- 4H-carborundum [P63mc], pair made of a C-on-Si antisite defect and a F interstitial defect: HSE06 hybrid DFT (remark: the host may rearrange around C_Si–F_i(+1); C_Si–F_i can rearrange into a lower defect) binding energy of the complex for (C_Si–F_i)[+] formed from C_Si[0] + F_i[+] (energy released on pairing) 1.20 eV
- low-temperature monoclinic barium bismuth oxide [P21/c], vacant O site, site 4e at 0.21 0.73 0.46: HSE06 hybrid DFT (remark: further charges may be stable) transition level ε(2+/0) measured from the VBM 0.29 eV, transition level ε(2+/0) measured down from the CBM 0.41 eV
- GaZr2P3O12 (10-14) [R-3c], ZrO2-terminated, with O beneath: r2SCAN meta-GGA γ_surf 0.80 J m⁻²
- VTiInF6 (001) [C2/c], terminated by half a plane of In, with 3 F beneath: r²SCAN+U local moment on the titanium atoms nearest the surface 0.71 μ_B, local moment on the vanadium atoms nearest the surface 2.25 μ_B
- α-quartz SiO2 [P3221], Zr on Si's site next to interstitial H: r2SCAN meta-GGA transition level ε(+/-) measured from the VBM 4.00 eV
- V2BaF12 (001) [C2], F-terminated, with F and F beneath, from the bulk band edges: r²SCAN+rVV10 VBM depth below vacuum 10.40 eV
- MgCa4Se5 (10-14) [R-3m], terminated by Se (out of CaSe), with Ca (out of CaSe), Se (out of CaSe), Ca (out of CaSe) and MgSe beneath, from the bulk band edges: r²SCAN+rVV10 electron affinity (EA) 3.44 eV
- LuSeO3F [P21/m], F interstitial, in the growth that favours it most: r²SCAN with HSE06 band edges defect formation energy ΔHD,q (q = +1, EF = EV) 0.64 eV, defect formation energy ΔHD,q (q = 0, EF = EV) 1.47 eV, defect formation energy ΔHD,q (q = -1, EF = EV) 2.77 eV